First-principles data

Formula, Symmetry, Method, Result
triclinic RbSn2VBr8, "P-1, triclinic", r²SCAN+U+rVV10, me* (DOS) 3.1 m_e; effective density of states at the conduction band edge at 300 K 1.4e+20 per cm³; energy difference from the first conduction band to the next with the same spin 0.97 eV; energy of the opposite-spin conduction band minimum above the CBM 1.30 eV; hole mass 2.8 m_e; hole DOS effective mass 4.0 m_e
monoclinic BaSn2S3, "C2/c, monoclinic", r²SCAN+rVV10, me* (DOS) 0.55 m_e; effective density of states at the conduction band edge at 300 K 1e+19 per cm³; gap to the next-higher conduction band 0.41 eV; hole mass 0.75 m_e; hole DOS effective mass 1.4 m_e; effective density of states at the valence band edge at 300 K 4.1e+19 per cm³
Rb2NpPuBr8, P-1, r²SCAN+rVV10, me* (DOS) 14 m_e; effective density of states at the conduction band edge at 300 K 1.3e+21 per cm³; energy difference from the first conduction band to the next with the same spin 0.08 eV; hole DOS effective mass 12 m_e; effective density of states at the valence band edge at 300 K 1e+21 per cm³; spacing between the uppermost valence band and the next one of like spin 0.15 eV
C10H8N2O8, P21/c, r²SCAN+rVV10, me* (DOS) 1.9 m_e; effective density of states at the conduction band edge at 300 K 6.8e+19 per cm³; gap to the next-higher conduction band 0.09 eV; hole mass 8.1 m_e; hole DOS effective mass 10 m_e; effective density of states at the valence band edge at 300 K 8.3e+20 per cm³
FeSeO4, Pnma, r²SCAN+U, me* (DOS) 0.51 m_e; effective density of states at the conduction band edge at 300 K 9.1e+18 per cm³; energy difference from the first conduction band to the next with the same spin 1.16 eV; hole mass 28 m_e; hole DOS effective mass 15 m_e; effective density of states at the valence band edge at 300 K 1.5e+21 per cm³
trigonal RbCaNdCl6, "P-31c, trigonal", r²SCAN+rVV10, me* (DOS) 13 m_e; effective density of states at the conduction band edge at 300 K 1.1e+21 per cm³; gap to the next-higher conduction band 0.00 eV; hole mass 5.7 m_e; hole DOS effective mass 12 m_e; effective density of states at the valence band edge at 300 K 1.1e+21 per cm³
Li2CeMnCl8, P2/m, r²SCAN+U+rVV10, me* (DOS) 27 m_e; effective density of states at the conduction band edge at 300 K 3.6e+21 per cm³; energy difference from the first conduction band to the next with the same spin 0.08 eV; energy of the opposite-spin conduction band minimum above the CBM 0.05 eV; hole mass 6.8 m_e; effective mass of holes within the layers 5.0 m_e
orthorhombic Gd(OH)2Cl, "Pnma, orthorhombic", r²SCAN+rVV10, me* (DOS) 20 m_e; effective density of states at the conduction band edge at 300 K 2.3e+21 per cm³; energy difference from the first conduction band to the next with the same spin 0.00 eV; energy of the opposite-spin conduction band minimum above the CBM 0.04 eV; hole mass 1.9 m_e; hole DOS effective mass 2.1 m_e
orthorhombic CaZn2Ti2O7, "Imm2, orthorhombic", DFT-r2SCAN, me* (DOS) 7.8 m_e; effective density of states at the conduction band edge at 300 K 5.5e+20 per cm³; gap to the next-higher conduction band 0.44 eV; hole mass 5.3 m_e; hole DOS effective mass 7.8 m_e; effective density of states at the valence band edge at 300 K 5.4e+20 per cm³
AlCrUO6, P-31c, r²SCAN+U, me* (DOS) 23 m_e; effective density of states at the conduction band edge at 300 K 2.8e+21 per cm³; energy difference from the first conduction band to the next with the same spin 0.00 eV; energy of the opposite-spin conduction band minimum above the CBM 0.09 eV; hole mass 4.9 m_e; hole DOS effective mass 8.1 m_e
monoclinic Li3CeBr6, "C2, monoclinic", r²SCAN+U, me* (DOS) 29 m_e; effective density of states at the conduction band edge at 300 K 3.9e+21 per cm³; energy difference from the first conduction band to the next with the same spin 0.00 eV; energy of the opposite-spin conduction band minimum above the CBM 0.85 eV; hole DOS effective mass 26 m_e; effective density of states at the valence band edge at 300 K 3.3e+21 per cm³
orthorhombic pentasodium aluminate, "Pmmn, orthorhombic", DFT-r2SCAN, me* (DOS) 0.42 m_e; effective density of states at the conduction band edge at 300 K 6.9e+18 per cm³; gap to the next-higher conduction band 2.49 eV; hole mass 7.6 m_e; hole DOS effective mass 7.6 m_e; effective density of states at the valence band edge at 300 K 5.2e+20 per cm³
monoclinic La4O3N2, "C2/m, monoclinic", DFT-r2SCAN, me* (DOS) 1.3 m_e; effective density of states at the conduction band edge at 300 K 3.7e+19 per cm³; gap to the next-higher conduction band 0.71 eV; hole mass 2.3 m_e; hole DOS effective mass 4.0 m_e; effective density of states at the valence band edge at 300 K 2e+20 per cm³
rhombohedral Sm6TcO12, "R-3, rhombohedral", DFT-r2SCAN, me* (DOS) 6.1 m_e; effective density of states at the conduction band edge at 300 K 3.8e+20 per cm³; energy difference from the first conduction band to the next with the same spin 0.00 eV; energy of the opposite-spin conduction band minimum above the CBM 0.40 eV; hole mass 8.8 m_e; hole DOS effective mass 12 m_e
RbBaPuO4, I4mm, DFT-r2SCAN, me* (DOS) 13 m_e; effective density of states at the conduction band edge at 300 K 1.2e+21 per cm³; energy difference from the first conduction band to the next with the same spin 0.17 eV; hole mass 4.4 m_e; hole DOS effective mass 5.5 m_e; effective density of states at the valence band edge at 300 K 3.2e+20 per cm³
rhombohedral Na2PbMnBr6, "R3, rhombohedral", r²SCAN+U+rVV10, me* (DOS) 5.3 m_e; effective density of states at the conduction band edge at 300 K 3e+20 per cm³; energy difference from the first conduction band to the next with the same spin 0.11 eV; hole mass 2.8 m_e; hole DOS effective mass 2.6 m_e; effective density of states at the valence band edge at 300 K 1.1e+20 per cm³
Cs2Sr(SeO3)2, R-3m, DFT-r2SCAN, me* (DOS) 6.6 m_e; effective density of states at the conduction band edge at 300 K 4.2e+20 per cm³; gap to the next-higher conduction band 0.22 eV; hole mass 4.8 m_e; hole DOS effective mass 14 m_e; effective density of states at the valence band edge at 300 K 1.3e+21 per cm³
KSnP, P63mc, r²SCAN+rVV10, me* (DOS) 1.3 m_e; effective density of states at the conduction band edge at 300 K 3.9e+19 per cm³; gap to the next-higher conduction band 0.28 eV; hole mass 0.50 m_e; hole DOS effective mass 1.4 m_e; effective density of states at the valence band edge at 300 K 4.2e+19 per cm³
monoclinic C15H12ClN5O, "P21, monoclinic", r²SCAN+rVV10, me* (DOS) 3.7 m_e; effective density of states at the conduction band edge at 300 K 1.8e+20 per cm³; gap to the next-higher conduction band 0.00 eV; hole mass 6.6 m_e; hole DOS effective mass 7.4 m_e; effective density of states at the valence band edge at 300 K 5.1e+20 per cm³
trigonal AgTaTeO6, "P-31c, trigonal", DFT-r2SCAN, me* (DOS) 1.1 m_e; effective density of states at the conduction band edge at 300 K 2.8e+19 per cm³; gap to the next-higher conduction band 0.00 eV; hole mass 2.1 m_e; hole DOS effective mass 4.5 m_e; effective density of states at the valence band edge at 300 K 2.4e+20 per cm³
hexagonal AgCd3Zr3F20, "P63/m, hexagonal", DFT-r2SCAN, me* (DOS) 4.6 m_e; effective density of states at the conduction band edge at 300 K 2.5e+20 per cm³; energy difference from the first conduction band to the next with the same spin 4.55 eV; hole mass 0.62 m_e; hole DOS effective mass 4.1 m_e; effective density of states at the valence band edge at 300 K 2.1e+20 per cm³
Rb2ScGaBr6, R-3, r²SCAN+rVV10, me* (DOS) 4.1 m_e; effective density of states at the conduction band edge at 300 K 2.1e+20 per cm³; gap to the next-higher conduction band 0.04 eV; hole mass 1.0 m_e; hole DOS effective mass 2.2 m_e; effective density of states at the valence band edge at 300 K 8.1e+19 per cm³
WMoTeSe3, P3m1, r²SCAN+rVV10, me* (DOS) 1.4 m_e; effective density of states at the conduction band edge at 300 K 4e+19 per cm³; gap to the next-higher conduction band 0.26 eV; hole mass 0.94 m_e; hole DOS effective mass 2.4 m_e; effective density of states at the valence band edge at 300 K 9.4e+19 per cm³
orthorhombic Al5Sb3Po3, "Pmm2, orthorhombic", r²SCAN+rVV10, me* (DOS) 0.20 m_e; effective density of states at the conduction band edge at 300 K 2.3e+18 per cm³; gap to the next-higher conduction band 0.22 eV; hole mass 0.45 m_e; hole DOS effective mass 1.2 m_e; effective density of states at the valence band edge at 300 K 3.2e+19 per cm³